Calculations on Cu2Ni3Co [No. 156] with mBEEF yield a density of states within about 0.2 eV of the Fermi level of 0.819 states/eV per atom, a spin polarisation near the Fermi level of -64.08 % and a largest spin moment on one atom of 1.893 μB.
With HSE06, we obtain for Zn2CoMn [No. 139] (at 3 GPa) a density of states within about 0.2 eV of the Fermi level of 0.225 states/eV per atom, a spin polarisation near the Fermi level of 10.20 % and a largest spin moment on one atom of 3.907 μB.
With LDA, we obtain for Bi3SnGaZn [No. 44] (on the lattice of ZnGaSnSb3) a density of states within about 0.2 eV of the Fermi level of 0.100 states/eV per atom.
Calculations on AlIn2P3 [No. 139] (on the lattice of In2AlAs3) with LDA yield a density of states within about 0.2 eV of the Fermi level of 0.523 states/eV per atom.
With HSE12s, we obtain for NpMn2Ge2 [I4/mmm] (remark: not the ground state) a density of states within about 0.2 eV of the Fermi level of 0.279 states/eV per atom, a spin polarisation near the Fermi level of -4.39 % and a largest spin moment on one atom of 4.288 μB.
With rMS-RPBEl, we obtain for Nb3C4 [No. 71] (on the lattice of Nb3B4) a density of states within about 0.2 eV of the Fermi level of 0.410 states/eV per atom.
With vdW-DF-C09, we obtain for Zr3S3Se2Te [No. 156] (-1.6% biaxial strain in the (0001) plane) a density of states within about 0.2 eV of the Fermi level of 0.208 states/eV per atom.
With MS1, we obtain for Si2BGe [No. 12] (remark: doubtful: a label or description may not fit the structure that was computed) a density of states within about 0.2 eV of the Fermi level of 0.409 states/eV per atom.
With HSE06, we obtain for ScY4P5 [No. 87] a density of states within about 0.2 eV of the Fermi level of 0.053 states/eV per atom.
With r2SCAN, we obtain for IrV9 [No. 12] a density of states within about 0.2 eV of the Fermi level of 1.141 states/eV per atom.
With PBEsol, we obtain for CuNi3Co4 [No. 10] a density of states within about 0.2 eV of the Fermi level of 1.051 states/eV per atom, a spin polarisation near the Fermi level of -70.88 % and a largest spin moment on one atom of 1.672 μB.
With TM, we obtain for MoAg [Pmma] a density of states within about 0.2 eV of the Fermi level of 0.814 states/eV per atom and a mean Fermi velocity of 3.861 10⁵ m/s.